Simulation summary

At the r2SCAN level, Fe_{Co} in tetragonal Ag1 Co1 Cu6 (space group #123) (1/4 substitution) shows a near-Fermi-level density of states (DOS, window half-width ≈ 0.4 eV) of 0.412 states/eV per atom, a spin polarisation near the Fermi level of -33.72 %, a total magnetization of the cell of 7.679 μ_B and a maximum spin magnetic moment on a single atom of 2.919 μ_B.